1. Ni_Al at the Σ5 (210)[001] STGB in L1₂ Al$_3$Sc, solute coverage of one atom per 1.12 nm²: PBEsol (remark: not checked against measurements) segregation energy from a substitutional site in bulk Al3Sc (negative if bound) (most stable site) -0.91 eV